Relaxed structures from a DFT study of an O vacancy near the interface of amorphous Al2O3 on SnO(001)

They can include metastable forms and reference structures, such as a clean host or a free molecule. Learned potentials proposed many of the starting structures, and made any amorphous part.

A periodic cell (Al50O122Sn48, charge +1, net moment 1 μB), relaxed in r2SCAN+rVV10:
220
Lattice="10.7281 0 0 0 10.7281 0 0 0 28.4067" pbc="T T T"
Sn 7.084 1.921 1.716
Sn 4.497 4.577 1.715
Sn 9.923 4.686 1.67
Sn 7.128 7.329 1.701
Sn 9.703 10.071 1.72
Sn 1.747 1.981 1.767
Sn 1.796 7.398 1.893
Sn 4.296 9.94 2.05
O 8.527 3.32 2.732
O 8.563 6.01 2.81
O 5.663 0.539 2.92
O 0.313 0.693 2.891
O 3.16 3.282 2.946
O 0.471 3.376 2.945
O 5.881 5.91 2.858
O 3.192 5.979 2.857
O 0.526 6.065 2.932
O 5.698 8.585 2.927
O 8.392 8.692 2.909
O 0.341 8.751 2.877
O 2.979 0.599 3.028
O 8.338 0.656 2.976
O 5.842 3.224 2.954
O 3.025 8.64 3.195
Sn 9.762 2.031 4.03
Sn 7.231 4.615 3.982
Sn 9.784 7.352 4.03
Sn 4.44 1.971 4.121
Sn 1.827 4.651 4.074
Sn 4.504 7.192 4.12
Sn 7.085 9.989 4.094
Sn 1.58 10.064 4.157
Sn 9.91 4.594 6.539
Sn 1.765 1.899 6.56
Sn 7.123 1.88 6.553
Sn 4.547 4.539 6.56
Sn 7.167 7.249 6.551
Sn 1.804 7.264 6.555
Sn 4.379 9.905 6.564
Sn 9.737 9.953 6.559
O 8.546 3.237 7.628
O 0.38 8.615 7.647
O 3.03 0.526 7.719
O 5.714 0.513 7.66
O 0.352 0.572 7.666
O 8.392 0.559 7.747
O 3.181 3.208 7.679
O 0.493 3.254 7.738
O 0.537 5.933 7.725
O 3.213 5.893 7.654
O 5.901 5.876 7.71
O 8.577 5.926 7.67
O 5.749 8.561 7.666
O 8.433 8.601 7.747
O 5.863 3.197 7.766
O 3.073 8.572 7.781
Sn 9.809 1.903 8.833
Sn 1.865 4.572 8.841
Sn 7.238 4.557 8.838
Sn 4.49 7.216 8.847
Sn 9.852 7.261 8.841
Sn 1.697 9.931 8.848
Sn 4.449 1.853 8.854
Sn 7.06 9.922 8.853
Sn 1.796 1.774 11.289
Sn 9.954 4.441 11.265
Sn 4.646 4.472 11.322
Sn 1.921 7.186 11.303
Sn 7.133 7.201 11.323
Sn 9.726 9.925 11.293
Sn 7.123 1.811 11.369
Sn 4.378 9.841 11.401
O 0.381 8.524 12.34
O 0.324 0.497 12.384
O 3.26 3.1 12.356
O 8.596 3.157 12.411
O 0.618 5.842 12.442
O 3.296 5.808 12.406
O 8.648 5.844 12.361
O 3.005 0.45 12.548
O 5.698 0.466 12.502
O 8.367 0.459 12.537
O 0.558 3.151 12.482
O 5.979 5.821 12.515
O 5.768 8.519 12.497
O 5.912 3.148 12.619
O 3.072 8.485 12.64
O 8.452 8.503 12.572
Sn 9.899 7.167 13.351
Sn 1.971 4.431 13.534
Sn 9.854 1.838 13.645
Sn 4.443 1.813 13.69
Sn 7.299 4.494 13.66
Sn 4.514 7.132 13.718
Sn 1.665 9.876 13.668
Sn 7.064 9.869 13.682
O 10.511 4.587 15.591
Al 10.43 6.546 15.855
O 1.54 6.284 16.034
O 3.092 8.865 16.39
Al 1.4 4.556 16.501
O 0.127 8.218 16.637
O 8.96 6.08 16.877
Al 1.91 7.752 16.911
O 2.625 3.547 17.079
Al 9.546 4.405 17.058
O 0.589 1.657 17.249
O 8.915 0.076 17.266
O 8.649 2.985 17.521
O 5.799 4.037 17.593
Al 9.893 9.321 17.593
Al 3.882 9.839 17.558
Al 9.725 1.551 17.831
Al 2.204 2.037 17.784
O 3.425 0.757 17.894
O 8.331 8.572 17.926
O 5.666 9.449 17.935
O 0.291 4.738 18.027
Al 7.354 10.244 18.124
Al 6.97 2.989 18.297
Al 8.369 6.877 18.329
O 4.35 6.758 18.387
O 6.716 1.246 18.643
O 1.736 7.147 18.62
O 6.756 6.67 18.825
Al 5.751 5.174 18.912
Al 5.541 7.936 18.899
O 3.072 9.363 19.09
O 10.722 9.459 19.178
Al 0.493 5.962 19.32
O 9.625 1.266 19.559
O 2.156 1.955 19.648
Al 3.231 6.217 19.601
O 9.458 6.231 19.554
O 7.126 4.145 19.688
Al 3.025 0.322 19.809
Al 1.579 8.623 19.899
O 7.694 10.139 19.924
O 1.88 5.073 20.173
O 4.603 5.248 20.337
Al 6.452 0.784 20.418
Al 9.529 10.099 20.401
O 5.697 8.412 20.647
O 4.559 0.665 20.677
Al 2.063 3.35 20.728
O 0.547 7.321 20.756
Al 10.007 2.037 21.044
O 2.999 7.374 20.996
O 1.908 10.016 21.088
O 6.341 2.348 21.286
Al 9.43 6.708 21.326
O 8.934 8.482 21.28
Al 7.309 3.942 21.443
Al 7.224 8.99 21.504
O 0.614 3.038 21.638
O 3.575 3.302 21.613
O 8.896 3.21 21.747
O 10.013 0.41 21.805
Al 4.701 2.014 21.834
O 7.86 5.801 21.846
Al 4.467 7.945 21.833
Al 1.502 6.437 22.024
Al 4.339 4.925 22.112
O 6.825 10.657 22.061
O 10.596 5.604 22.308
O 5.003 6.528 22.674
Al 2.116 9.478 22.736
Al 10.142 3.917 22.883
O 2.655 5.298 22.896
O 5.962 4.3 22.953
O 3.91 9.231 22.951
Al 6.727 6.303 23.111
O 6.927 8.22 23.106
O 1.53 7.835 23.216
Al 10.465 0.513 23.511
Al 7.409 0.428 23.598
O 4.622 1.896 23.58
O 1.337 10.591 23.821
O 7.412 2.109 23.997
O 10.394 2.221 23.951
O 8.969 10.508 24.128
O 9.134 4.383 24.278
Al 5.947 3.065 24.425
Al 4.698 9.591 24.49
Al 2.618 4.811 24.623
O 7.179 6.514 24.81
O 6.336 10.321 24.795
Al 1.425 7.404 24.915
Al 7.018 8.302 24.923
Al 3.752 1.629 25.121
O 1.035 4.241 25.127
Al 8.462 2.905 25.275
O 3.581 10.585 25.349
O 2.854 6.399 25.442
O 10.655 6.671 25.444
O 5.214 8.176 25.354
Al 0.483 2.472 25.56
O 2.117 1.807 25.686
O 6.992 3.874 25.693
Al 10.069 4.969 25.671
O 1.472 8.854 25.808
Al 1.716 10.659 25.787
O 5.248 2.066 25.917
Al 9.115 10.51 25.929
O 10.716 0.514 26.001
O 8.466 8.764 26.048
Al 7.05 5.518 26.269
Al 6.283 0.72 26.4
O 8.001 1.077 26.365
O 9.842 3.26 26.407
Al 4.314 7.027 26.39
Al 9.575 7.444 26.688
O 8.75 5.86 26.823
O 5.543 5.99 26.981
O 3.446 8.108 27.512
O 5.487 10.438 27.511
Al 1.605 8.603 27.591
O 2.209 10.322 27.658
Al 3.924 9.826 27.799
O 10.685 8.068 27.865

A periodic cell (Al50O122Sn48, charge +2), relaxed in r2SCAN+rVV10:
220
Lattice="10.7281 0 0 0 10.7281 0 0 0 28.4067" pbc="T T T"
Sn 7.087 1.926 1.719
Sn 4.477 4.59 1.722
Sn 9.902 4.686 1.679
Sn 7.123 7.333 1.711
Sn 9.722 10.07 1.728
Sn 1.747 1.981 1.769
Sn 1.794 7.397 1.903
Sn 4.314 9.945 2.042
O 8.511 3.323 2.762
O 8.541 6.01 2.832
O 5.68 0.546 2.93
O 0.331 0.69 2.91
O 5.825 3.234 2.944
O 0.456 3.373 2.944
O 5.86 5.921 2.867
O 3.173 5.981 2.891
O 0.507 6.063 2.935
O 5.713 8.596 2.946
O 0.355 8.748 2.902
O 8.406 8.694 2.913
O 2.999 0.605 3.028
O 8.356 0.659 2.976
O 3.143 3.288 2.957
O 3.04 8.646 3.193
Sn 9.764 2.029 4.037
Sn 7.208 4.619 3.989
Sn 9.781 7.352 4.039
Sn 4.439 1.976 4.117
Sn 1.807 4.649 4.079
Sn 4.5 7.205 4.13
Sn 7.1 9.996 4.096
Sn 1.603 10.066 4.162
Sn 7.125 1.886 6.547
Sn 9.886 4.594 6.533
Sn 7.162 7.256 6.547
Sn 1.769 1.9 6.555
Sn 4.523 4.552 6.555
Sn 1.8 7.265 6.551
Sn 4.402 9.918 6.561
Sn 9.761 9.953 6.554
O 8.529 3.24 7.637
O 3.053 0.535 7.71
O 5.737 0.527 7.669
O 0.375 0.569 7.671
O 8.415 0.561 7.725
O 3.164 3.216 7.68
O 5.846 3.211 7.74
O 0.476 3.252 7.715
O 0.513 5.93 7.708
O 3.19 5.901 7.664
O 5.877 5.889 7.699
O 8.554 5.927 7.67
O 0.396 8.612 7.654
O 5.766 8.574 7.672
O 8.449 8.604 7.73
O 3.088 8.581 7.755
Sn 9.813 1.903 8.828
Sn 1.841 4.573 8.836
Sn 7.214 4.564 8.833
Sn 4.486 7.228 8.844
Sn 9.847 7.261 8.837
Sn 1.72 9.934 8.845
Sn 7.085 9.93 8.849
Sn 4.452 1.867 8.851
Sn 1.798 1.78 11.278
Sn 9.939 4.447 11.257
Sn 4.629 4.486 11.307
Sn 1.913 7.192 11.29
Sn 7.132 7.208 11.312
Sn 9.743 9.926 11.285
Sn 7.129 1.819 11.355
Sn 4.395 9.855 11.386
O 3.249 3.111 12.337
O 0.392 8.523 12.337
O 0.343 0.497 12.377
O 8.585 3.162 12.404
O 0.599 5.841 12.417
O 3.279 5.819 12.393
O 8.633 5.851 12.353
O 3.023 0.459 12.524
O 5.715 0.48 12.489
O 8.384 0.464 12.508
O 0.547 3.153 12.457
O 5.962 5.834 12.492
O 5.78 8.532 12.482
O 8.464 8.509 12.543
O 5.901 3.163 12.582
O 3.083 8.498 12.601
Sn 9.896 7.168 13.346
Sn 1.956 4.438 13.524
Sn 9.857 1.842 13.636
Sn 7.282 4.503 13.648
Sn 4.445 1.827 13.674
Sn 4.51 7.144 13.702
Sn 1.684 9.882 13.657
Sn 7.079 9.879 13.667
O 10.509 4.587 15.592
Al 10.427 6.546 15.858
O 1.538 6.283 16.033
O 3.087 8.868 16.387
Al 1.393 4.557 16.511
O 0.123 8.219 16.631
O 8.957 6.081 16.877
Al 1.908 7.752 16.91
O 2.621 3.542 17.068
Al 9.541 4.404 17.06
O 0.583 1.655 17.243
O 8.906 0.075 17.264
O 8.643 2.982 17.516
O 5.795 4.036 17.587
Al 9.886 9.321 17.589
Al 3.876 9.838 17.56
Al 9.72 1.549 17.828
Al 2.198 2.034 17.779
O 3.422 0.756 17.897
O 8.325 8.572 17.928
O 5.66 9.45 17.936
O 0.287 4.736 18.031
Al 7.347 10.245 18.128
Al 6.964 2.986 18.291
Al 8.364 6.876 18.329
O 4.341 6.764 18.384
O 6.709 1.247 18.649
O 1.729 7.148 18.621
O 6.75 6.667 18.823
Al 5.747 5.171 18.905
Al 5.538 7.936 18.897
O 3.063 9.364 19.092
O 10.714 9.461 19.175
Al 0.486 5.964 19.32
O 9.62 1.266 19.556
O 2.148 1.957 19.646
Al 3.225 6.221 19.599
O 9.451 6.229 19.557
O 7.12 4.141 19.684
Al 3.021 0.326 19.808
Al 1.565 8.631 19.894
O 7.687 10.14 19.928
O 1.871 5.079 20.183
O 4.6 5.251 20.332
Al 6.446 0.786 20.423
Al 9.521 10.099 20.398
O 5.693 8.409 20.647
O 4.551 0.667 20.686
Al 2.056 3.351 20.726
O 0.538 7.327 20.755
Al 10.005 2.037 21.038
O 2.994 7.367 21.005
O 1.902 10.018 21.091
O 6.335 2.35 21.298
Al 9.425 6.709 21.327
O 8.927 8.481 21.283
Al 7.311 3.941 21.435
Al 7.219 8.988 21.504
O 0.611 3.035 21.645
O 3.57 3.309 21.61
O 8.894 3.208 21.745
O 10.009 0.411 21.803
Al 4.692 2.019 21.837
Al 4.464 7.943 21.831
O 7.856 5.794 21.85
Al 1.499 6.443 22.013
Al 4.346 4.925 22.102
O 6.82 10.654 22.067
O 10.598 5.606 22.313
O 5.001 6.527 22.675
Al 2.116 9.479 22.735
Al 10.136 3.918 22.879
O 2.658 5.294 22.902
O 5.951 4.299 22.97
O 3.91 9.226 22.957
Al 6.725 6.3 23.116
O 6.926 8.219 23.113
O 1.525 7.836 23.219
Al 10.471 0.513 23.502
Al 7.423 0.411 23.599
O 4.599 1.929 23.593
O 1.342 10.59 23.831
O 7.423 2.094 23.994
O 10.389 2.214 23.967
O 8.986 10.497 24.135
O 9.142 4.378 24.284
Al 5.97 3.051 24.42
Al 4.711 9.572 24.49
Al 2.552 4.872 24.614
O 7.185 6.506 24.815
O 6.341 10.32 24.8
Al 1.401 7.429 24.918
Al 7.031 8.293 24.929
Al 3.767 1.59 25.134
O 1.037 4.228 25.149
Al 8.477 2.888 25.274
O 2.843 6.417 25.444
O 5.227 8.168 25.368
O 3.591 10.555 25.371
O 10.655 6.662 25.458
Al 0.484 2.454 25.577
O 2.134 1.807 25.683
O 7.005 3.859 25.692
Al 10.056 4.963 25.689
O 1.448 8.863 25.825
Al 1.715 10.659 25.796
O 5.256 2.061 25.919
Al 9.129 10.507 25.934
O 10.725 0.526 26.026
O 8.475 8.761 26.059
Al 7.049 5.503 26.269
Al 6.298 0.716 26.404
O 8.014 1.075 26.366
O 9.847 3.257 26.419
Al 4.317 7.024 26.397
Al 9.575 7.438 26.705
O 8.744 5.855 26.835
O 5.529 5.958 26.972
O 3.445 8.109 27.512
O 5.499 10.442 27.521
Al 1.604 8.605 27.605
O 2.213 10.324 27.667
Al 3.931 9.829 27.777
O 10.689 8.055 27.886

A periodic cell (Al50O122Sn48), relaxed in r2SCAN+rVV10:
220
Lattice="10.7281 0 0 0 10.7281 0 0 0 28.4067" pbc="T T T"
Sn 7.101 1.949 1.683
Sn 1.767 1.994 1.72
Sn 4.546 4.592 1.679
Sn 9.963 4.709 1.653
Sn 7.161 7.359 1.659
Sn 9.711 10.092 1.666
Sn 1.837 7.4 1.844
Sn 4.308 9.964 1.878
O 8.564 3.354 2.717
O 0.315 0.708 2.84
O 5.927 5.933 2.819
O 3.242 5.985 2.818
O 8.611 6.041 2.789
O 0.36 8.768 2.805
O 5.671 0.569 2.851
O 5.877 3.249 2.944
O 3.199 3.299 2.902
O 0.507 3.391 2.934
O 0.576 6.082 2.921
O 5.725 8.61 2.861
O 8.415 8.726 2.887
O 2.979 0.625 2.983
O 8.34 0.691 2.955
O 3.037 8.643 3.151
Sn 9.784 2.042 3.994
Sn 7.265 4.645 3.951
Sn 1.876 4.662 4.037
Sn 9.822 7.39 3.987
Sn 7.069 10.016 4.032
Sn 4.454 1.96 4.062
Sn 4.531 7.242 4.058
Sn 1.613 10.071 4.086
Sn 1.781 1.91 6.527
Sn 7.139 1.9 6.521
Sn 4.571 4.555 6.525
Sn 9.935 4.609 6.511
Sn 1.827 7.276 6.524
Sn 7.191 7.269 6.519
Sn 4.39 9.92 6.53
Sn 9.751 9.969 6.523
O 5.724 0.531 7.631
O 0.363 0.583 7.643
O 8.57 3.258 7.608
O 3.241 5.905 7.635
O 8.605 5.943 7.648
O 0.395 8.627 7.617
O 5.764 8.58 7.639
O 3.039 0.539 7.701
O 8.401 0.58 7.727
O 3.203 3.221 7.652
O 0.515 3.265 7.721
O 0.565 5.947 7.709
O 5.928 5.897 7.687
O 8.449 8.62 7.733
O 5.886 3.214 7.75
O 3.087 8.583 7.764
Sn 4.465 1.868 8.824
Sn 9.825 1.917 8.806
Sn 1.891 4.583 8.814
Sn 7.261 4.576 8.81
Sn 4.512 7.232 8.818
Sn 9.873 7.278 8.815
Sn 1.708 9.943 8.819
Sn 7.072 9.941 8.823
Sn 1.806 1.785 11.28
Sn 4.653 4.486 11.306
Sn 9.967 4.454 11.254
Sn 1.928 7.2 11.3
Sn 7.149 7.214 11.312
Sn 9.739 9.929 11.291
Sn 7.136 1.822 11.351
Sn 4.386 9.854 11.388
O 3.27 3.115 12.346
O 0.336 0.505 12.381
O 8.607 3.168 12.4
O 3.307 5.823 12.399
O 0.627 5.854 12.441
O 8.66 5.853 12.356
O 0.39 8.532 12.354
O 3.016 0.464 12.542
O 5.707 0.48 12.486
O 8.376 0.469 12.526
O 0.567 3.16 12.476
O 5.991 5.835 12.5
O 5.778 8.533 12.484
O 5.923 3.162 12.6
O 3.082 8.5 12.638
O 8.463 8.51 12.576
Sn 9.908 7.17 13.362
Sn 1.978 4.445 13.534
Sn 9.864 1.85 13.637
Sn 7.308 4.504 13.646
Sn 4.455 1.829 13.677
Sn 4.526 7.144 13.708
Sn 1.679 9.889 13.67
Sn 7.07 9.883 13.672
O 10.486 4.573 15.611
Al 10.407 6.534 15.883
O 1.515 6.266 16.053
O 3.087 8.812 16.404
Al 1.372 4.541 16.531
O 0.106 8.206 16.659
O 8.938 6.069 16.906
Al 1.887 7.727 16.947
O 2.599 3.507 17.05
Al 9.525 4.392 17.086
O 8.888 0.058 17.301
O 0.558 1.642 17.294
O 8.627 2.978 17.561
O 5.804 4.051 17.648
Al 9.868 9.302 17.63
Al 3.862 9.803 17.573
Al 2.182 2.02 17.81
O 3.382 0.718 17.884
Al 9.694 1.536 17.873
O 0.274 4.717 18.046
O 8.306 8.55 17.954
O 5.646 9.419 17.965
Al 7.33 10.225 18.167
Al 6.955 2.987 18.355
Al 8.35 6.856 18.372
O 4.353 6.703 18.47
O 1.716 7.109 18.644
O 6.699 1.244 18.68
O 6.747 6.648 18.904
Al 5.728 5.153 19
Al 5.523 7.916 18.961
O 3.042 9.326 19.091
O 10.7 9.439 19.205
Al 0.483 5.921 19.363
O 9.586 1.256 19.596
O 9.442 6.197 19.584
O 2.179 1.948 19.674
Al 3.219 6.167 19.674
Al 2.997 0.285 19.813
O 7.08 4.092 19.783
Al 1.571 8.579 19.929
O 7.672 10.131 19.957
O 1.876 5.019 20.185
Al 6.414 0.793 20.449
O 4.558 5.161 20.413
Al 9.527 10.093 20.444
O 4.55 0.599 20.633
O 5.668 8.416 20.691
Al 2.076 3.315 20.803
O 0.529 7.282 20.778
O 2.976 7.365 21.016
Al 9.97 2.039 21.077
O 1.872 10.004 21.085
O 8.922 8.481 21.302
O 6.233 2.312 21.407
Al 9.401 6.695 21.359
Al 7.211 9.021 21.525
O 0.563 3.061 21.613
Al 7.236 3.902 21.551
O 10.031 0.413 21.836
O 3.549 3.187 21.781
O 8.834 3.168 21.823
Al 4.606 1.813 21.944
O 7.84 5.815 21.892
Al 4.433 7.94 21.888
Al 1.467 6.427 22.085
O 6.829 10.695 22.09
Al 4.315 4.87 22.209
O 10.558 5.594 22.347
O 4.983 6.515 22.702
Al 2.064 9.487 22.746
Al 10.094 3.916 22.934
O 2.623 5.29 22.91
O 5.972 4.322 23.005
O 3.829 9.219 22.956
Al 6.715 6.38 23.137
O 6.898 8.264 23.101
O 1.473 7.848 23.229
O 4.337 1.083 23.523
Al 7.356 0.618 23.602
Al 10.462 0.574 23.556
O 1.328 10.618 23.847
O 10.445 2.296 23.94
O 7.278 2.278 24.113
O 8.904 10.673 24.126
O 9.094 4.412 24.345
Al 4.638 9.967 24.352
Al 5.878 3.38 24.639
Al 2.719 4.741 24.66
O 7.124 6.63 24.846
O 6.366 10.435 24.819
Al 1.443 7.417 24.936
Al 6.914 8.443 24.911
Al 3.658 1.81 25.049
O 1.049 4.309 25.183
O 5.119 8.411 25.259
Al 8.382 2.988 25.422
O 2.88 6.422 25.42
O 10.644 6.732 25.458
Al 0.465 2.568 25.571
O 3.568 10.623 25.615
O 2.046 1.82 25.717
Al 10.074 5.037 25.7
O 5.209 2.123 25.824
O 1.421 8.892 25.809
Al 1.633 10.711 25.816
O 6.972 4.025 25.899
Al 9.038 10.605 25.919
O 10.643 0.566 25.974
O 8.431 8.865 26.04
Al 4.302 7.198 26.299
Al 6.256 0.815 26.388
O 7.973 1.214 26.407
Al 7.05 5.711 26.353
O 9.834 3.33 26.458
Al 9.574 7.556 26.675
O 8.753 5.978 26.865
O 5.543 6.24 27.01
O 3.42 8.251 27.432
Al 3.853 10.012 27.386
Al 1.589 8.669 27.6
O 5.467 10.605 27.573
O 2.098 10.398 27.688
O 10.664 8.145 27.894

A periodic cell (Al50O122Sn48, charge +2), relaxed in HSE06+D3(BJ):
220
Lattice="10.7281 0 0 0 10.7281 0 0 0 28.4067" pbc="T T T"
Sn 7.226 1.928 1.65
Sn 4.664 4.553 1.583
Sn 7.49 7.358 1.641
Sn 1.856 1.978 1.735
Sn 10.146 4.687 1.653
Sn 9.909 10.11 1.732
Sn 2.028 7.417 1.932
Sn 4.441 9.951 1.878
O 6.197 5.917 2.559
O 8.667 3.348 2.651
O 5.983 8.557 2.66
O 5.773 0.526 2.838
O 3.288 3.289 2.846
O 3.466 5.992 2.758
O 8.829 6.056 2.765
O 3.092 0.611 2.938
O 0.43 0.717 2.914
O 8.458 0.672 2.919
O 5.967 3.235 2.872
O 0.788 6.078 2.926
O 8.626 8.703 2.884
O 0.578 8.777 2.884
O 0.604 3.395 2.964
O 3.28 8.634 3.176
Sn 7.384 4.635 3.857
Sn 4.797 7.214 3.945
Sn 4.566 1.963 4.024
Sn 9.878 2.06 4.012
Sn 2.035 4.638 4.037
Sn 10.024 7.371 4.025
Sn 7.214 9.993 3.99
Sn 1.795 10.094 4.137
Sn 1.882 1.934 6.511
Sn 7.242 1.898 6.494
Sn 4.682 4.562 6.495
Sn 10.046 4.621 6.496
Sn 1.972 7.295 6.503
Sn 7.343 7.264 6.492
Sn 4.526 9.927 6.503
Sn 9.887 9.977 6.508
O 5.839 0.529 7.606
O 0.474 0.604 7.614
O 3.154 0.559 7.638
O 3.294 3.241 7.611
O 8.658 3.257 7.556
O 3.373 5.923 7.598
O 6.058 5.894 7.626
O 8.737 5.938 7.637
O 0.696 5.97 7.648
O 0.548 8.646 7.58
O 5.916 8.573 7.582
O 8.516 0.577 7.668
O 5.977 3.211 7.696
O 0.606 3.287 7.69
O 3.236 8.604 7.726
O 8.603 8.625 7.69
Sn 4.567 1.879 8.778
Sn 9.922 1.927 8.763
Sn 1.999 4.605 8.773
Sn 7.361 4.572 8.765
Sn 4.651 7.242 8.769
Sn 10.014 7.29 8.777
Sn 7.204 9.937 8.775
Sn 1.846 9.963 8.776
Sn 1.902 1.834 11.23
Sn 10.032 4.473 11.199
Sn 2.007 7.232 11.249
Sn 7.231 7.219 11.234
Sn 9.861 9.95 11.22
Sn 7.229 1.833 11.268
Sn 4.701 4.515 11.263
Sn 4.5 9.888 11.299
O 0.457 0.533 12.314
O 8.676 3.176 12.333
O 8.724 5.857 12.308
O 0.488 8.555 12.325
O 5.826 0.493 12.413
O 8.495 0.476 12.431
O 0.638 3.199 12.415
O 3.324 3.175 12.355
O 0.682 5.892 12.382
O 3.354 5.854 12.383
O 6.047 5.857 12.434
O 5.885 8.549 12.389
O 3.14 0.51 12.45
O 5.993 3.175 12.495
O 3.191 8.548 12.534
O 8.564 8.518 12.465
Sn 9.973 7.194 13.281
Sn 2.017 4.494 13.475
Sn 4.56 1.842 13.601
Sn 9.944 1.859 13.553
Sn 7.369 4.509 13.555
Sn 4.619 7.194 13.62
Sn 1.801 9.931 13.581
Sn 7.182 9.894 13.571
O 10.355 4.619 15.516
Al 10.284 6.582 15.833
O 1.367 6.299 16.105
Al 1.256 4.531 16.372
O 2.945 8.857 16.528
O 10.68 8.253 16.676
O 8.835 6.085 16.892
O 2.398 3.451 16.972
Al 9.384 4.385 16.961
Al 1.723 7.771 16.972
O 0.403 1.541 17.332
O 8.704 0.103 17.363
O 8.481 2.979 17.473
O 5.574 4.06 17.633
Al 9.718 9.364 17.632
Al 3.733 9.849 17.671
Al 2.001 2.016 17.823
Al 9.544 1.565 17.905
O 3.266 0.772 18.002
O 0.121 4.638 17.959
O 8.175 8.594 18.012
O 5.512 9.43 18.042
Al 6.784 3.001 18.225
Al 7.161 10.275 18.217
Al 8.252 6.89 18.34
O 4.267 6.665 18.579
O 6.531 1.301 18.714
O 1.576 7.191 18.691
O 6.664 6.639 18.913
Al 5.573 5.164 18.984
Al 5.435 7.908 19.006
Al 0.43 5.862 19.153
O 2.974 9.398 19.216
O 10.558 9.565 19.209
O 9.488 6.406 19.544
O 7.037 4.114 19.606
O 9.47 1.314 19.659
O 1.949 2.008 19.696
Al 3.137 6.14 19.78
Al 2.93 0.418 19.902
Al 1.422 8.812 19.898
O 7.495 10.222 19.998
O 1.703 5.059 20.161
Al 9.36 10.249 20.414
Al 6.235 0.918 20.512
O 4.449 5.078 20.502
O 4.434 0.767 20.781
Al 1.871 3.356 20.82
O 5.585 8.35 20.754
O 0.551 7.674 20.926
O 1.819 10.171 21.146
Al 9.91 2.054 21.156
Al 9.638 7.12 21.174
O 2.953 7.247 21.157
Al 7.184 3.877 21.303
O 8.781 8.628 21.291
O 6.097 2.47 21.461
Al 7.06 9.106 21.523
O 8.73 3.192 21.729
O 0.394 3.187 21.753
O 3.264 3.174 21.819
O 9.898 0.444 21.905
Al 4.404 7.809 21.983
O 6.734 0.03 22.144
O 7.47 5.427 22.083
Al 1.425 6.625 22.11
Al 4.501 1.993 22.181
O 10.397 5.867 22.191
Al 4.056 4.782 22.346
Al 9.816 4.27 22.654
O 4.928 6.352 22.819
Al 2.09 9.598 22.773
O 2.354 5.308 22.986
O 3.833 9.147 22.989
O 6.822 8.275 23.107
Al 6.658 6.464 23.169
O 1.511 7.979 23.293
Al 10.356 0.41 23.619
O 4.181 0.984 23.616
O 4.932 3.757 23.554
Al 7.383 0.446 23.683
O 1.233 10.548 23.969
O 7.31 2.135 24.052
O 8.878 10.355 24.244
O 10.112 1.972 24.337
O 9.275 4.356 24.297
Al 4.645 9.768 24.416
Al 5.973 3.094 24.744
Al 1.963 5.143 24.711
O 7.233 6.613 24.814
O 6.324 10.336 24.869
Al 1.525 7.534 24.963
Al 6.959 8.399 24.994
O 0.463 6.186 25.065
Al 3.606 1.372 25.226
Al 8.596 2.827 25.211
O 5.181 8.262 25.293
O 2.962 6.445 25.395
O 1.16 3.894 25.504
O 3.546 10.344 25.705
Al 0.395 2.288 25.832
O 7.123 3.896 25.773
Al 10.162 4.883 25.766
O 2.037 1.574 25.891
O 5.123 2.006 25.886
O 1.244 8.779 26.035
Al 1.549 10.54 26.082
Al 9.021 10.482 26.067
Al 7.158 5.569 26.234
Al 4.384 7.051 26.331
O 8.316 8.79 26.317
O 10.607 0.413 26.351
O 7.936 1.088 26.399
Al 6.247 0.706 26.455
O 9.766 3.26 26.538
O 8.875 5.928 26.759
O 5.665 6.071 26.943
Al 9.142 7.553 27.384
O 3.459 8.048 27.47
Al 3.874 9.795 27.541
O 5.462 10.471 27.596
Al 1.595 8.437 27.795
O 2.131 10.178 27.852
O 10.667 7.857 28.066
